crystal & space group & system & theory & remark & result \\
\hline
AgAuAl2S4 & P2221, orthorhombic & - & GGA-PBEsol & doubtful & harmonic average of the effective mass of holes over crystal directions 0.710 m₀ \\
Lu2Ni3MnGe4 & P-4m2 & - & GGA-PBEsol & - & mean density of states in a window of roughly ±0.2 eV centred on EF 0.536 states/eV per atom; spin polarization ratio near the Fermi energy 4.06 %; maximum spin magnetic moment on a single atom 1.990 Bohr magnetons \\
ZrPdSi & P-62m, hexagonal & - & vdW-DF-C09 & doubtful: it includes the strain energy of another functional's geometry & formation energy -1.00 eV atom⁻¹ \\
Nb2SiSTe & P3m1, trigonal & - & RPA@r2SCAN & - & formation energy -0.58 eV atom⁻¹ \\
Mn5Co6Ge & Immm & +1% uniaxial strain along [001] & GGA-PBEsol & - & volume per atom 11.2 A^3/atom \\
Ta5Au3 & P4/mmm, tetragonal & - & LDA & - & volume per atom 16.8 A^3/atom \\
C3H6NSb & C2/c, monoclinic & at a pressure of 1 GPa & MACE-MPA-0+D3(BJ) (machine-learned potential) & doubtful: it relaxed to a cell whose proportions differ from the given one's by over 8% & lowest zone-centre optic mode frequency (negative when imaginary) 31.00 cm⁻¹ \\
Cu2CoI4 & Fmm2 & +2.25% biaxial strain in the (001) plane & HSE & - & maximum spin magnetic moment on a single atom 2.564 Bohr magnetons; median optical transition energy E_med 7.817 eV \\